Within MACE-MPA-0 (machine-learned potential), TaZrV2N4 [Pmm2] is found to have a softest optical mode frequency at q = 0 (negative if unstable) of 116.6 1/cm. Within rVV10, BiIn2SbTe6 [Pm] (-3% biaxial strain in the (001) plane) is found to have a softest optical mode frequency at q = 0 (negative if unstable) of 31.65 1/cm. Mg2HgZn2Te5 [R3m] (+6.75% shear deformation between [0001] and [11-20]) was studied in r²SCAN, where its softest optical mode frequency at q = 0 (negative if unstable) equals 15.52 1/cm. Sc2HfZn6 [P6/mmm] was studied in MACE-MPA-0 (machine-learned potential), where its softest optical mode frequency at q = 0 (negative if unstable) equals 88.29 1/cm. Within optB86b-vdW, delta-tungsten mononitride [P-6m2] is found to have a softest optical mode frequency at q = 0 (negative if unstable) of 479.1 1/cm. Within PET-OMat-S+D3(BJ) (machine-learned potential), Li2CdGeSe2Te2 [Fmm2] (biaxially strained by +2% in the (010) plane) is found to have a softest optical mode frequency at q = 0 (negative if unstable) of 37.49 1/cm. Within GGA-PBEsol, Mg2YCu2 [I4/mmm] is found to have a softest optical mode frequency at q = 0 (negative if unstable) of 114.5 1/cm. Hf4C2SbP [P-6m2] was studied in GGA-PBEsol, where its softest optical mode frequency at q = 0 (negative if unstable) equals 70.89 1/cm, its ab-plane electron-phonon resistivity at 300 K equals 39.65 μΩ·cm, its phonon-limited electrical resistivity ρ_c at 300 K equals 257.7 μΩ·cm, its λ equals 0.666 and its mean free path l_e of conduction electrons at 300 K equals 3.593 nm. Within GGA-PBEsol, LiAuTe [F-43m] is found to have a softest optical mode frequency at q = 0 (negative if unstable) of 101.7 1/cm. Within HSE06+D3(BJ), AgHSe [Aem2] (biaxially strained by +3% in the (100) plane) (remark: doubtful: it relaxed to a cell whose proportions differ from the given one's by over 8%) is found to have a softest optical mode frequency at q = 0 (negative if unstable) of 43.44 1/cm. Sn2GePb5 [Cmm2] ((001)-plane biaxial strain: +3%, cell clamped out of plane) was studied in r²SCAN, where its softest optical mode frequency at q = 0 (negative if unstable) equals 15.37 1/cm. Within GGA-PBEsol, HgZn3Se2Te2 [R3m] (-1% uniaxial strain along [1-100]) is found to have a softest optical mode frequency at q = 0 (negative if unstable) of 19.37 1/cm. Within GGA-PBEsol, TiRhZn [P4mm] is found to have a softest optical mode frequency at q = 0 (negative if unstable) of 96.67 1/cm, an ab-plane electron-phonon resistivity at 300 K of 31.83 μΩ·cm, a phonon-limited electrical resistivity ρ_c at 300 K of 244.6 μΩ·cm, a λ of 0.335 and a mean free path l_e of conduction electrons at 300 K of 7.379 nm. Li2HgSnSSe3 [Cm] was studied in GGA-PBEsol, where its softest optical mode frequency at q = 0 (negative if unstable) equals 38.90 1/cm. Within GGA-PBEsol, Ba2AlNbO6 [Fm-3m] (+2.4% uniaxial strain along [111], other dimensions held) is found to have a softest optical mode frequency at q = 0 (negative if unstable) of 122.0 1/cm, a mean electronic dielectric constant ε_∞ of 4.942, a polarization-averaged long-wavelength refractive index of 2.223 and a Δn (n_e − n_o) of 0.009. CdHg2ZnS4 [I-42m] was studied in r²SCAN, where its softest optical mode frequency at q = 0 (negative if unstable) equals 31.28 1/cm.